DFT results

InGaZnO4 (amorphous, low density, 5.24 g/cm³), Zn atom (bonded to 4 O at 1.90 to 2.02 Å), undefected host, quenched structure no. 5
functional: LAK on r²SCAN geometries
remark: such values missed their lab check; a learned potential made the glass
⁶⁷Zn quadrupole coupling C_Q (eQV_zz/h): -17.4 MHz